{"formula": "C8H8N2O2", "sg": "P-1, No. 2", "xc": "r2SCAN+rVV10 shifted to the HSE06 gap", "refractive index n (λ → ∞)": 1.85, "electronic contribution to the dielectric constant": 3.41, "refractive index at 589 nm": 1.91, "double refraction at long wavelengths": 0.479, "refractive-index anisotropy at 589 nm": 0.552, "constringence": 18}